DFT results

Formula, Case, Theory, Remark, Nuclear quadrupole coupling constant C_Q of ¹⁷O [MHz]
amorphous InGaZnO4 generated with a cooling rate of 3 K/ps, "O atom (bonded to 2 In and 1 Ga; 3.72 Å from the defect) at an O vacancy (charge +2; the missing O was bonded to 1 In, 1 Ga and 2 Zn; nearest metals Zn at 2.1 Å, In at 2.2 Å, Zn at 2.3 Å, Ga at 2.6 Å and Ga at 3.6 Å)", LAK on r2SCAN geometries, such values missed their lab check; a learned potential made the glass; includes a lasting rearrangement of the glass, 4.72